First-principles data

* a-Ga-Zn-O (cation ratio Ga:Zn = 2:1), Zn atom (with a share of the trapped electrons; neighbours O at 1.98, 2.08 and 2.16 Å; H at 2.02 Å; nearest metal Ga at 2.60 Å; 1.64 Å from the defect) at an O vacancy with one H 2.0 Å away (charge -1; as H on metal; the missing O was bonded to 2 Ga and 2 Zn; the metals nearest to the vacant site are Ga at 1.5 Å, Zn at 1.6 Å, Ga at 2.0 Å, Zn at 2.7 Å and Zn at 2.8 Å): LAK ΔSCF on r2SCAN geometries (remark: not checked against measurements; a learned potential made the glass; metals trap two of the electrons; without the cell's charged background, about 0.2 eV higher per unit of positive charge) ΔEB(Zn 2p) with respect to the pristine-film Zn average -0.22 eV
* amorphous multicomponent oxide with In, Ga and Zn cations in a mole ratio of 1:1:4, O atom (bonded to 4 Zn; 2.96 Å from the defect) at interstitial H (charge +1; as a hydroxyl; nearest metals Zn at 2.3 Å, Ga at 2.4 Å, Zn at 2.5 Å, Ga at 2.6 Å and Zn at 3.1 Å): LAK on r2SCAN geometries (remark: such values missed their lab check; a learned potential made the glass; includes a lasting rearrangement of the glass) ¹⁷O quadrupolar coupling constant C_Q 2.14 MHz
* ZrSiO4 (space group I41/amd), Al on Si's site next to P on Si's site, charge +1, spin 1/2, about Cs symmetry, nucleus: Zr with 8 O at 2.12 to 2.34 Å, 2.34 Å from the atom with the most spin: DD-PBE0 on HSE06 geometries ⁹¹Zr quadrupole coupling constant CQ -21.1 MHz, integrated spin magnetization in the atom's Voronoi volume -0.010 electrons
* initially bare Rh(100), after adsorbing 13.9 F per nm², reaction 1/2 F2(g) → F(surface), 1.15 nm² cell: RPBE//r2SCAN+rVV10 (remark: r2SCAN+rVV10 missed its lab check) average reaction energy from zero to this coverage -2.08 eV, coverage-averaged reaction energy, 10.5 nm⁻² → this coverage -1.52 eV
* AlN (space group P63mc), recoiling Al atom, wurtzite structure, bonded to 4 N, 192-atom cell at 0 K, kicked about 3° off [10-10], 59° from pointing at a bonded neighbour, on a line that passes 0.5 Å from the N atom 3.6 Å ahead: r2SCAN molecular dynamics (remark: not checked against measurements; a lower window of damage may have been missed; from the kinematics of one head-on collision with a free atom) minimum incident H ion energy to transfer the threshold displacement energy (any surviving defect) 670 eV, minimum incident He ion energy to transfer the threshold displacement energy (any surviving defect) 207 eV, minimum incident B ion energy to transfer the threshold displacement energy (any surviving defect) 114 eV, minimum incident F ion energy to transfer the threshold displacement energy (any surviving defect) 95.9 eV, minimum incident Ar ion energy to transfer the threshold displacement energy (any surviving defect) 96.6 eV, minimum incident As ion energy to transfer the threshold displacement energy (any surviving defect) 119 eV
* α-cristobalite SiO₂(101) with a single-silanol density of 4.9 nm⁻², band of the torsion of OH bonded to Ru (mixed with the torsion of OH bonded to Si; one mode per cell) at the reacting site after the step O-Ru(C5H5)* + H2O → O-Ru(OH)* + CpH (earlier: RuCp2 binds at O-H and loses Cp as CpH), 1.6 nm² supercell: r2SCAN+rVV10 (remark: such values missed their lab check in r2SCAN+rVV10; the product may have lower forms; less sure, as it couples to atoms that were held) harmonic vibrational frequency 451 cm^-1, harmonic wavenumber after deuteration (H → D) 321 cm^-1
* Si–N bond cleavage by aqueous OH⁻ in the silicon nitride cluster model Si(NH₂)₃-NH₂, extra explicit waters: 2, etchant: 1 M, mechanism: associative: ωB97M-V/SMD//B3LYP-D4 (remark: this method missed its lab check) ΔG of the reactant complex vs. separated reactants (25 °C) 26.6 kJ/mol, G(TS1) − G(separated reactants) for Si–O bond formation with H transfer at 25 °C 71.3 kJ/mol, Gibbs free energy at 25 °C of adduct intermediate Int1 referenced to the infinitely separated reactants 41.2 kJ/mol, Gibbs free energy of the second intermediate (adduct) relative to the separated reactants at 25 °C 26.4 kJ/mol, ΔG(separated reactants → Si-N cleavage TS3) at 25 °C 30.8 kJ/mol, Gibbs energy ΔG of the post-reactive complex relative to the reactants at infinite separation (25 °C) -30.4 kJ/mol
* reaction 1/2 [CoCl2]2(g) + 5/2 SiH4(g) → CoSi2(s) + 1/2 SiCl4(g) + 5 H2(g): rev-vdW-DF2 (remark: this method missed its lab check, putting depositions too far uphill) E_elec(products) − E_elec(reactants) -4.09 eV, Gibbs free energy change at 200 °C for gaseous reactants and products each at 1 bar -5.15 eV, Gibbs free energy change at 300 °C for gaseous reactants and products each at 1 bar -5.34 eV, Gibbs free energy change at 400 °C for gaseous reactants and products each at 1 bar -5.55 eV
* amorphous multicomponent oxide with In, Ga and Zn cations in a mole ratio of 2:3:1, O atom (bonded to 3 Ga; 2.90 Å from the defect) at an O vacancy (charge 0; the missing O was bonded to 2 In and 2 Ga; nearest metals Ga at 1.6 Å, In at 1.8 Å, In at 2.5 Å, Ga at 2.8 Å and Zn at 2.9 Å): r²SCAN (remark: not checked against measurements; a learned potential made the glass; with the core hole its sign may differ) O 1s binding energy shift in the initial-state approximation, relative to the O mean in the pristine film 0.39 eV, initial-state ΔBE(O 1s) vs. the same atom without the defect 0.23 eV
* amorphous multicomponent oxide with In, Ga and Zn cations in a mole ratio of 2:1:3, O atom (bonded to 3 In and 1 Zn; to 3 In without the defect; 3.10 Å from the defect) at interstitial H (charge -1; as a hydroxyl; nearest metals Zn at 2.5 Å, Zn at 2.6 Å, In at 2.8 Å, Ga at 3.0 Å and In at 3.2 Å): HSE06 on r2SCAN geometries (remark: such values missed their lab check; a learned potential made the glass; it may ionize in a larger cell; metals trap two of the electrons, and in HSE06 such forms are almost never as stable as charge +1; includes a lasting rearrangement of the glass; the sign means little, as η is near 1) ¹⁷O quadrupolar coupling constant C_Q 2.35 MHz
* germanium, defect pair of a substitutional Al atom and a substitutional In atom, μ_tot(q = 0) = 0 μB, μ_tot(q = -1) = 1 μB: HSE06 + one-dimensional multiphonon theory (remark: the pair isn't bound at some charges; the carrier changes its orbital on the way; from an extrapolated curve; other routes probably dominate; such values missed their lab check badly, and real capture can be far faster) electron capture cross section by direct multiphonon emission at 300 K for the defect in charge state 0 3.7e-19 cm², electron capture cross section by direct multiphonon emission at 150 K for the defect in charge state 0 1.2e-21 cm², electron capture cross section by direct multiphonon emission at 450 K for the defect in charge state 0 4.6e-18 cm², nonradiative electron capture coefficient at 300 K, direct multiphonon emission, for a center initially in charge state 0 9.2e-12 cm³/s, apparent activation energy for thermally activated electron capture, from σn(T) near 300 K, capture at charge 0 0.19 eV
* gaseous Al(EtCp), name: (ethylcyclopentadienyl)aluminium: binary-encounter-Bethe (BEB) theory on G0W0 levels//ωB97X-D3(BJ) (remark: not checked against measurements) electron collisional ionisation rate coefficient in a Maxwellian plasma with kT_e = 2 eV 1.4e-15 m³/s, electron collisional ionisation rate coefficient in a Maxwellian plasma with kT_e = 3 eV 8e-15 m³/s, electron collisional ionisation rate coefficient in a Maxwellian plasma with kT_e = 5 eV 4e-14 m³/s, electron collisional ionisation rate coefficient in a Maxwellian plasma with kT_e = 10 eV 1.7e-13 m³/s
* hexagonal boron nitride, defect pair of a Mg dopant on a B site and a vacancy on the N sublattice, at the measured lattice, charge +1, spin 1/2, about Cs symmetry, nucleus: B with 3 N at 1.42 to 1.47 Å, 1.42 Å from the atom with the most spin, mean of 2 alike: r2SCAN on HSE06 geometries (remark: in a test radical the isotropic part was over 25% off the all-electron value) ¹¹B Fermi contact term A_iso -0.66 MHz, dipolar hyperfine coupling T of ¹¹B (A∥ = a_iso + 2T) 4.52 MHz
* hafnium dioxide (space group Pca2₁), defect pair of an Al dopant on a Hf site and a H interstitial, charge -1, spin 1/2, about C1 symmetry, nucleus: Hf with 7 O at 2.05 to 2.44 Å, with the most spin: HSE (remark: this charge is never the stable one; the electron may be partly the host's own) integrated spin magnetization in the atom's Voronoi volume 0.284 electrons, s contribution to the site's PAW-sphere spin magnetisation 0.002 electrons, p-orbital spin population in the atom's PAW sphere 0.003 electrons, d-orbital spin population in the atom's PAW sphere 0.244 electrons
* a regular Si-Si bond with added 2 H near the interface of SiO2 on Si0.75Ge0.25(001) strained to Si, 1.5 Å into the Si0.75Ge0.25 from interface 1: HISS (remark: one site in one model; includes a wider rearrangement of the stack; its depth differs with its charge; not checked against measurements) energy of reaction for passivation, with the atomic chemical potential fixed by H₂ molecules and EF at the centre of the Si₀.₇₅Ge₀.₂₅ band gap (negative if energy is released) 0.56 eV
* PdSi (space group Pnma), MnP-type structure, axes b < a < c, in tension along [100], other stresses relaxed: r²SCAN (remark: past the first instability in r2SCAN) min. Pd-Pd distance at max. stress (neighbors defined at zero strain) 2.88 Å, largest separation of initially neighboring palladium atoms at the highest stress reached 3.34 Å, shortest Pd–Si bond length at peak stress among bonds present in the unstrained crystal 2.47 Å, length of the longest original Pd–Si bond at the stress maximum 2.68 Å, min. Si-Si distance at max. stress (neighbors defined at zero strain) 2.91 Å, largest separation of initially neighboring silicon atoms at the highest stress reached 2.91 Å
* RuCp2 adsorbed on fluorinated bixbyite Y2O3(111), with 9.3 F per nm², non-dissociative adsorption, θ = 0.52 nm⁻²: rev-vdW-DF2//r2SCAN+rVV10 (remark: not checked against measurements; one of several forms of this termination) Ead (negative values indicate attraction to the surface) -0.49 eV
* copper dialuminide (space group I4/mcm), titanium atoms randomly occupying aluminum lattice sites, defect-to-lattice-site ratio 6.2:100, corresponding to 9% of the aluminum positions: GGA-PBEsol root-mean-square displacement of atoms from their ideal lattice positions 0.12 Å, maximum principal strain relative to the perfect crystal at equal volume, in any cell, ±2 percentage points 0.8 %
* net deposition reaction 5Ti(CH₃)Cl₃(g) + 21SiH₃Cl(g) = Ti₅Si₃(s) + 18SiH₂Cl₂(g) + 11H₂(g) + 5CH₄(g): r2SCAN+rVV10//rev-vdW-DF2 (remark: this method missed its lab check, putting depositions too far uphill) E_elec(products) − E_elec(reactants) -4.77 eV, Gibbs free energy change at 200 °C for gaseous reactants and products each at 1 bar -7.67 eV, Gibbs free energy change at 300 °C for gaseous reactants and products each at 1 bar -8.31 eV, Gibbs free energy change at 400 °C for gaseous reactants and products each at 1 bar -8.95 eV
* a single Mo adatom on bare β-Si3N4(0001): transition-state theory on PBEsol with r2SCAN+rVV10's prefactor (remark: the same calculation in r2SCAN+rVV10 missed its lab check on barriers; the surface is metastable, as it has a lower form) surface-diffusion hop rate per path, lowest-barrier direction, 25 °C 7.8e-40 s⁻¹, surface-diffusion hop rate per path, lowest-barrier direction, 100 °C 1.9e-29 s⁻¹, surface-diffusion hop rate per path, lowest-barrier direction, 250 °C 1.4e-17 s⁻¹, surface-diffusion hop rate per path, lowest-barrier direction, 400 °C 5.2e-11 s⁻¹
* Mo(C₆H₆)₂* → Mo(C₆H₆)* + C₆H₆* on NH-precovered Mo(321) (10.8 NH/nm²), 1.67 nm² surface supercell: rev-vdW-DF2 (remark: a lower path may have been missed) Mo-C bond length in the transition state (breaking bond) 2.75 Å, abs(ν_imag) at the TS, rigid slab 30 cm^-1, Q_ads^TS (Bader, net) -0.35 e, ZPE correction to the forward barrier -0.09 eV
* N diffusion along the coincidence interface of Ru(0001) with Ta-terminated WC-type TaN(0001), commensurate 16:13 interface supercell, rotated 13.9°, TaN strained 2.2%/2.2%: RPBE (remark: the same calculation in r2SCAN missed its lab check; an idealized interface) Q along [21̄1̄0] (formation + migration) 2.19 eV, Q along [011̄0] (formation + migration) 2.19 eV, minimum activation energy over directions, referenced to bulk diffusion 1.31 eV, Qgb − Qv + E_seg (minimum over directions, E_seg < 0 for segregation) -1.55 eV
* gas-phase protolysis SiH3N(CH3)2 + (CH3)2NNH2 → SiH2(N(CH3)2)(NHN(CH3)2) + H2: ωB97M-V//ωB97X-D3(BJ) (remark: this method missed its lab check on activation energies) H(TS) − H(separated reactants) at 298 K on the singlet (S = 0) surface 139.9 kJ/mol
* TaSi2 (space group P6222), interstitial N, under 1 bar each of NH3 and H2, if no compound forms: PBEsol on rescaled r2SCAN geometries (remark: not checked against measurements) base-10 logarithm of the solid solubility of nitrogen at 100 °C in atoms per matrix atom -33.7, base-10 logarithm of the solid solubility of nitrogen at 400 °C in atoms per matrix atom -18.2, base-10 logarithm of the solid solubility of nitrogen at 800 °C in atoms per matrix atom -10.9